Simulation summary

crystal, space group, case, functional, remark, result
amorphous 2:3:1 indium-gallium-zinc oxide, -, "O atom (neighbours Ga at 1.84 Å (which has 5 O), Zn at 1.97 Å (4 O), In at 2.06 Å (5 O)), defect-free, quenched sample 8, 1 eV broadening, energy scale calibrated to ZnO's measured peak", r2SCAN with a full core hole, not checked against measurements; a learned potential made the glass, oxygen K-edge photoabsorption cross section at peak 1 of 3 1.06 Mb; O K-edge absorption cross section at the 2nd of 3 peaks 0.40 Mb; absolute height of the 3rd of 3 oxygen K-edge absorption peaks 0.44 Mb
polar orthorhombic (Pca21) ZrO2 with La on 12.5% of the cation sites and Mo on 6.25% of the cation sites, -, "stress-free, one quasi-random Zr26La4Mo2O64 cell, single domain, axis 1 the long one and 3 along the polarization as counted from fluorite", DFT-LDA, not checked against measurements, piezoelectric modulus e33 -2.14 C/m²; piezoelectric modulus e31 -0.85 C/m²; piezoelectric modulus e32 -0.77 C/m²; piezoelectric modulus e15 0.03 C/m²; piezoelectric modulus e24 1.19 C/m²
Ni interstitial in a-LaAlO3, -, mean over cells' lowest sites, PBEsol on r2SCAN geometries, not checked against measurements; a learned potential made the glass, E(+/0) - E_VBM 1.79 eV
amorphous 2:1:3 indium-gallium-zinc oxide, -, "O atom (bonded to 2 In and 1 Ga at 1.90 to 2.10 Å), defect-free, quenched sample 6", LAK on r2SCAN geometries, such values missed their lab check; a learned potential made the glass, electric quadrupole coupling constant C_Q of the O-17 nucleus 4.89 MHz
CH3NNH* → CH3NN* + H* on Pt(111), -, -, harmonic transition-state theory on optB88-vdW//rev-vdW-DF2, the same calculation in rev-vdW-DF2 missed its lab check on barriers, "log10 k_fwd (s⁻¹) at 200 °C 7.2; log10 k_fwd (s⁻¹) at 300 °C 8.1; log10 k_fwd (s⁻¹) at 400 °C 8.8; common logarithm of the rate constant of the back reaction in s⁻¹ per site, at 300 °C and unit coverages 4.5; log10 of the reactive uptake coefficient per gas-surface collision at T = 300 °C 0.0"
wurtzite aluminum nitride, -, "lithium–vacancy defect pair (Li_{Al}–Vac_{N}), charge 0, spin 1/2, about Cs symmetry, nucleus: Al with 3 N at 1.84 to 1.85 Å, with the most spin, mean of 2 alike", r2SCAN on HSE06 geometries, -, ²⁷Al quadrupolar coupling constant 20.1 MHz; N↑ − N↓ in the atom's Voronoi cell 0.234 electrons
monoclinic zirconia, "P21/c, No. 14", "scandium–titanium defect pair (Sc_{Zr}–Ti_{Zr}), charge 0, spin 1/2, about C1 symmetry, nucleus: Zr with 7 O at 2.06 to 2.26 Å, 2.26 Å from the atom with the most spin", DD-PBE0 on HSE06 geometries, "a lower, rearranged state exists", quadrupolar coupling constant of ⁹¹Zr -32.5 MHz; N↑ − N↓ in the atom's Voronoi cell -0.013 electrons
single Mn adatom at a type-A step edge (square microfacet) of Pd(111), -, -, transition-state theory on RPBE with PBEsol's prefactor, "the same calculation in r2SCAN+rVV10 missed its lab check on barriers; the slab's magnetism may be an artefact; only a scale, as the barrier is under 3 kT", rate constant k(250 °C) per path for terrace hops 2.7e+11 s⁻¹; rate constant k(400 °C) per path for terrace hops 4.4e+11 s⁻¹
zinc blende Zn0.67Mg0.33O with uncompensated vacancies on 4.17% of the O sites, -, "stress-free, one quasi-random Zn32Mg16O46 cell", HSE06 on r2SCAN+rVV10 geometries, this method missed its lab check, theoretical band-gap energy (counting any defect levels) 2.7 eV
reaction TiCpCl3* → Ti(cyclo[CCHCHCHCH])Cl3* + H* on Al-terminated γ-TiAl(110) precovered with 6.6 H per nm², -, 1.37 nm² cell, r2SCAN+rVV10//rev-vdW-DF2, "the same calculation in rev-vdW-DF2 missed its lab check on clean surfaces' barriers; the energy of spin polarization is rev-vdW-DF2's; the layer rearranges into a lower form than its reference; the layer has a lower arrangement that the search missed; counts from the reactant's rearranged layer; the top may be too high, as its layer is in a higher form than the reactant's; the slab's lower magnetic state isn't used", "ETS − EIS, with the adsorbed reactant as initial state 1.34 eV"
α-cristobalite SiO2(101) at a surface fluorine coverage of 4.9 nm⁻², -, "C atom (in C6H18N3Zr; bonded to 3 H and N; one of 6 alike) of reacted Zr(NMe2)4 (split into C6H18FN3Zr (with F from the slab, on O and Si) and C2H6N (on Si)), coverage 0.61 per nm²", r2SCAN+rVV10, other products may be lower, shortest C–H bond 1.08 angstrom; C-H bond length (max) 1.10 angstrom; d_C-N 1.47 angstrom; height z (z = 0 at the top heavy atom of the adsorbate-free surface) 1.6 angstrom
clean Ta(110), -, "ordered monolayer of the phosphonic acid C6H6F9O3P (R-PO(OH)2 → RPO3H* + ½ H2, R = 1H,1H,2H,2H-perfluorohexyl), 3.72 molecules per nm², 2 per cell", optB88-vdW on rev-vdW-DF2 geometries, not checked against measurements, monolayer formation energy per molecule from the uncoated substrate and the vapor (negative values favorable) -3.80 eV
a free-standing (112) film of 7 cation layers cut from tetragonal (P42/nmc) Hf0.5Zr0.5O2, -, "indexed on a 3.6 × 3.6 × 5.2 Å cell, Hf and Zr in alternate planes, bare", r2SCAN+rVV10, not checked against measurements; it may have no barrier to the lower form; only metastable, "surface stress σs parallel to the 5.06 Å side of the cell (+ tensile, − compressive) -3.37 N/m; τ⊥ (surface stress normal to the 5.06 Å cell edge, tension positive) 3.68 N/m; abs. shear surface stress (along the 5.06 Å cell axis) 0.01 N/m"
Mn at the (21-31) twin boundary in hcp Ru, -, "substituting for Ru, 3.21 solute atoms per nm²", PBEsol + Landauer transport, the same calculation in r2SCAN missed its lab check on pure metals' clean boundaries; the functionals differ widely on the added resistance; what a magnetic solute adds depends strongly on the functional; may not be converged, added area-specific resistance vs. the undoped boundary 0.049 fΩ m²; resistance-area product 0.816 fΩ m²; mean electron reflection probability 55.1 %; G/A (Landauer) 0.6761 ×10¹⁵ S/m²
TiSi2, Fddd, "free-standing 1.07 nm thick (001) film, with a the shortest axis and c the longest, 5 atomic layers, with 5.1 Cl atoms/nm² adsorbed in an ordered layer on the top face, 300 K, current along [1-10]", RPBE on rescaled r2SCAN geometries, not checked against measurements, Sharvin conductance per unit width with EF shifted by -0.2 eV 6.18 G₀/nm; Sharvin conductance per unit width with EF shifted by -0.1 eV 5.10 G₀/nm; Sharvin conductance per unit width with EF shifted by +0.1 eV 5.07 G₀/nm; Sharvin conductance per unit width with EF shifted by +0.2 eV 6.05 G₀/nm
F⁻/NH4⁺-driven aqueous cleavage of the Si-N bond in the SiO_xN_y model cluster Si(OSiH3)(NH2)2-NHSiH3, -, "3 further explicit waters, etchant at 1 mol/L, its parts already together, associative path", PBE0-D3(BJ)/SMD//B3LYP-D4, this method missed its lab check, "relative Gibbs energy of the pre-reactive complex (25 °C, separated reactants as zero) 12.3 kJ/mol; first transition-state free energy referenced to the reactants at infinite separation (silicon–fluorine bond formation, 25 °C) 44.2 kJ/mol; G(first intermediate, adduct) − G(separated reactants) at 25 °C 22.7 kJ/mol; ΔG‡(TS2, H transfer) measured from the separated reactants at 25 °C 39.9 kJ/mol; relative free energy at 25 °C of the adduct formed as the second intermediate, with the sum of the isolated reactants set to zero 23.2 kJ/mol; ΔG(TS3, Si–N cleavage) vs. separated reactants at 25 °C 32.9 kJ/mol"